{"compound": "an extra Tl atom in amorphous Al2O3", "system": "charge +2, mean over cells' lowest sites", "method": "r2SCAN", "remark": "this method missed its lab check; a learned potential made the glass; charge or spin leaves the guest in some cells", "minimum interatomic distance to Tl [angstrom]": 2.42}